DFT results

(110)-oriented silicon terminated with one hydrogen per topmost surface atom, reaction Si-H* + SiMe3(NMe2) → Si-NMe2* + SiHMe3 (SiMe3(NMe2) = (dimethylamino)trimethylsilane), 1.25 nm² cell, gas at 10 Pa by transition-state theory on HSE06-D3(BJ)//r2SCAN+rVV10 (remark: r2SCAN+rVV10 missed its lab check on sticking probabilities; with estimated vibrations) -> log10 of the net rate per site in s⁻¹ at 150 °C, ignoring competing reactions -25.4, log10 of the net rate per site in s⁻¹ at 250 °C, ignoring competing reactions -21.1, log10 of the net rate per site in s⁻¹ at 350 °C, ignoring competing reactions -18.1, log10 of the net rate per site in s⁻¹ at 450 °C, ignoring competing reactions -15.9
W(110), with half a layer of O in threefold hollows (2×1), reaction BuSH → SBu* + H* (by S-H scission, with the H going to the surface's O; BuSH = butanethiol), 1.13 nm² cell, gas at 10 Pa by transition-state theory on rev-vdW-DF2//r2SCAN+rVV10 (remark: this method missed its lab check on sticking probabilities; the product can fall back, so it assumes a further step that takes 1 s; with estimated vibrations) -> log10 of the net rate per site in s⁻¹ at 150 °C, ignoring competing reactions 1.9, log10 of the net rate per site in s⁻¹ at 250 °C, ignoring competing reactions -0.9, log10 of the net rate per site in s⁻¹ at 350 °C, ignoring competing reactions -2.9, log10 of the net rate per site in s⁻¹ at 450 °C, ignoring competing reactions -4.4
non-crystalline SiO₂ with 4.1 surface OH groups per square nanometer, reaction Ru(dmbd)(CO)3 → Ru(dmbd)(CO)2* + CO (Ru(dmbd)(CO)3 = tricarbonyl(2,3-dimethylbutadiene)ruthenium) at a full inhibitor layer of trimethoxy(propyl)silane (bound by Si(nPr)(OMe)3 + H* → SiC5H13O2* + CH4O; 2.8 per nm²), less one molecule per cell,, 1.45 nm² cell, gas at 10 Pa by transition-state theory on ωB97M-V//r2SCAN+rVV10 (remark: not checked against measurements; a spectator ligand has slipped on or left its metal; from a constrained structure, not a true saddle; one patch of a glass that a learned potential made; the products lie above the transition state; the separated products may be too high; the slab has a lower form; with estimated vibrations) -> log10 of the net rate per site in s⁻¹ at 150 °C, ignoring competing reactions -21.2, log10 of the net rate per site in s⁻¹ at 250 °C, ignoring competing reactions -17.3, log10 of the net rate per site in s⁻¹ at 350 °C, ignoring competing reactions -14.6
non-crystalline Al₂O₃ with 7.2 surface OH groups per square nanometer, reaction MoCl5 → MoCl4* + Cl* at a full inhibitor layer of acetic acid (bound by AcOH + OH* → C2H3O2* + H2O; 5.4 per nm²), 1.11 nm² cell, gas at 10 Pa by transition-state theory on optB88-vdW//r2SCAN+rVV10 (remark: not checked against measurements; from a constrained structure, not a true saddle; one patch of a glass that a learned potential made; the final products' energy is unknown; the reference layer relaxed to a lower form; the slab has a lower form; with estimated vibrations) -> log10 of the net rate per site in s⁻¹ at 250 °C, ignoring competing reactions -29.0, log10 of the net rate per site in s⁻¹ at 400 °C, ignoring competing reactions -23.1, log10 of the net rate per site in s⁻¹ at 550 °C, ignoring competing reactions -19.3
clean ruthenium (0001) surface, reaction Ta(NMe2)5 → Ta(NMe2)4* + NMe2* (Ta(NMe2)5 = pentakis(dimethylamido)tantalum) at a full inhibitor layer of aniline (bound by aniline → C6H6N* + ½ H2; 1.9 per nm²), less one molecule per cell,, 1.57 nm² cell, gas at 10 Pa by transition-state theory on optB88-vdW//r2SCAN+rVV10 (remark: not checked against measurements; an unconfirmed saddle; the product can fall back, so it assumes a further step that takes 1 s; with estimated vibrations) -> log10 of the net rate per site in s⁻¹ at 150 °C, ignoring competing reactions -4.8, log10 of the net rate per site in s⁻¹ at 250 °C, ignoring competing reactions -7.4, log10 of the net rate per site in s⁻¹ at 350 °C, ignoring competing reactions -9.3
a-Si₃N₄ surface bearing 4.3 NH₂ groups and 4.3 NH groups per nm², reaction N-H* + Hf(OiPr)4 → N-Hf(OiPr)3* + iPrOH (Hf(OiPr)4 = tetraisopropoxohafnium) at a full inhibitor layer of acetylacetone (enol) (bound by Hacac + NH2* → C5H7O2* + NH3; 3.4 per nm²), less one molecule per cell,, 1.16 nm² cell, gas at 10 Pa by transition-state theory on optB88-vdW//r2SCAN+rVV10 (remark: not checked against measurements; crowded by its periodic images; from a constrained structure, not a true saddle; its edge-sharing tetrahedra may be unusually reactive; one patch of a glass that a learned potential made; the slab has a lower form; with estimated vibrations) -> log10 of the net rate per site in s⁻¹ at 150 °C, ignoring competing reactions -20.3, log10 of the net rate per site in s⁻¹ at 250 °C, ignoring competing reactions -17.6, log10 of the net rate per site in s⁻¹ at 350 °C, ignoring competing reactions -15.7
non-crystalline HfO₂ with 6.7 surface OH groups per square nanometer, reaction [CH3O3S]* + Hf(NMe2)4 → NMe2* + [CH3O3S]Hf(NMe2)3* (Hf(NMe2)4 = tetrakis(dimethylamido)hafnium) at a full inhibitor layer of methanesulfonic acid (bound by MeSO3H + OH* → CH3SO3* + H2O; 4.2 per nm²), less one molecule per cell,, 1.19 nm² cell, gas at 10 Pa by transition-state theory on HSE06-D3(BJ)//r2SCAN+rVV10 (remark: not checked against measurements; from a constrained structure, not a true saddle; in the adsorbed product the ligand only bridges to the surface; one patch of a glass that a learned potential made; the product can fall back, so it assumes a further step that takes 1 s; the reference layer relaxed to a lower form; with estimated vibrations) -> log10 of the net rate per site in s⁻¹ at 150 °C, ignoring competing reactions -15.5, log10 of the net rate per site in s⁻¹ at 250 °C, ignoring competing reactions -16.5, log10 of the net rate per site in s⁻¹ at 350 °C, ignoring competing reactions -17.2
clean molybdenum (110) surface, reaction HfI4 → HfI3* + I*, 1.12 nm² cell, gas at 10 Pa by transition-state theory on optB88-vdW//r2SCAN+rVV10 (remark: r2SCAN+rVV10 missed its lab check on sticking probabilities; no saddle was found; the path is probably at a poor site; the product can fall back, so it assumes a further step that takes 1 s) -> log10 of the net rate per site in s⁻¹ at 150 °C, ignoring competing reactions -3.6, log10 of the net rate per site in s⁻¹ at 250 °C, ignoring competing reactions -3.0, log10 of the net rate per site in s⁻¹ at 350 °C, ignoring competing reactions -2.5, log10 of the net rate per site in s⁻¹ at 450 °C, ignoring competing reactions -2.2
clean copper (100) surface, reaction HfCl4 → HfCl3* + Cl* at a full inhibitor layer of aniline (bound by aniline → C6H6N* + ½ H2; 3.9 per nm²), 1.01 nm² cell, gas at 10 Pa by transition-state theory on r2SCAN+rVV10 (remark: not checked against measurements; the inhibitors move aside, over an unknown barrier; the product can fall back, so it assumes a further step that takes 1 s; the top may be a constrained point on the way into the layer; with estimated vibrations) -> log10 of the net rate per site in s⁻¹ at 150 °C, ignoring competing reactions -6.4, log10 of the net rate per site in s⁻¹ at 250 °C, ignoring competing reactions -7.5, log10 of the net rate per site in s⁻¹ at 350 °C, ignoring competing reactions -8.2